DFT results

## N4 Pd1 Sr8 (R3̄m)
r2SCAN+rVV10 results
magnetic moment: 0.00 μB per atom

## Ba2 Hf1 O6 Sn1 (Fm3̄m)
r²SCAN results
magnetic moment: 0.00 μB per atom

## Sn1 Te3 Y4 (Cmmm)
r2SCAN+rVV10 results
magnetic moment: 0.00 μB per atom

## Mg4 P3 Rb1 (R3̄m)
r2SCAN+rVV10 results
magnetic moment: 0.00 μB per atom

## B1 Co1 Re1 (Pnma)
r²SCAN results
magnetic moment: 0.00 μB per atom

## Ga3 Sr2 (Cmcm)
r2SCAN+rVV10 results
magnetic moment: 0.00 μB per atom

## Sn4As3 (I-43d)
r2SCAN+rVV10 results
magnetic moment: 0.00 μB per atom

## ZrNiAl-type LaPtSn
r²SCAN results
magnetic moment: 0.00 μB per atom

## Pd5 Sb3 Sr2 (Ibam)
r²SCAN results
magnetic moment: 0.00 μB per atom

## KCaBi (P4/nmm)
HSE results
magnetic moment: 0.00 μB per atom

## Hf2Pd3P3 (Pnma)
GGA-PBEsol results
magnetic moment: 0.00 μB per atom

## InSbTe3 (R3m)
rev-vdW-DF2 results
magnetic moment: 0.00 μB per atom

## B1 Li1 S3 (Pnma)
r2SCAN+rVV10 results
magnetic moment: 0.00 μB per atom

## Cd2 Se1 Te1 (R3m)
HSE06+D3 results
magnetic moment: 0.00 μB per atom

## MnP-type PtGe (Pnma)
r2SCAN+rVV10 results
magnetic moment: 0.00 μB per atom

## La2 Ni1 O6 Zn1 (R3̄)
r²SCAN results
magnetic moment: 0.00 μB per atom

## N1 Ti2 Zn1 (P6₃/mmc)
r²SCAN results
magnetic moment: 0.00 μB per atom

## zinc-blende ZnS
HSEsol results
magnetic moment: 0.00 μB per atom

## Cu6 Sn5 (C2/c)
r²SCAN results
magnetic moment: 0.00 μB per atom

## HgCd4Se5 (R3m)
HSE06+D3 results
magnetic moment: 0.00 μB per atom

## Al5 Na1 O12 Ti2 (Pbam)
HSE results
magnetic moment: 0.00 μB per atom

## N1 Ta2 (P3̄1m)
r2SCAN+rVV10 results
magnetic moment: 0.00 μB per atom

## Mg2ZnBN3 (P63/mmc)
r²SCAN results
magnetic moment: 0.00 μB per atom

## Mg2 O8 Te3 (C2/c)
r²SCAN results
magnetic moment: 0.00 μB per atom

## Ca1 Cu3 Mn2 O12 Ru2 (Pn3̄)
r²SCAN results
remark: the magnetic order is undecided
magnetic moment: 0.25 μB per atom

## Mo3 Si3 W2 (Ibam)
r²SCAN results
magnetic moment: 0.00 μB per atom

## As2 In1 K2 Li1 (Cmce)
r²SCAN results
magnetic moment: 0.00 μB per atom

## Mn4 Ru1 V5 (P4/mmm)
r²SCAN results
magnetic moment: 0.04 μB per atom

## N2 Sc1 Ta1 (R3̄m)
r²SCAN results
magnetic moment: 0.00 μB per atom

## Cl6 Cs2 Pd1 (Fm3̄m)
r2SCAN+rVV10 results
magnetic moment: 0.00 μB per atom

## Al1 Ru2 Sc1 (P4/mmm)
r²SCAN results
magnetic moment: 0.00 μB per atom

## NdCu4Ag (F-43m)
r²SCAN results
remark: 4f moments left out
magnetic moment: 0.00 μB per atom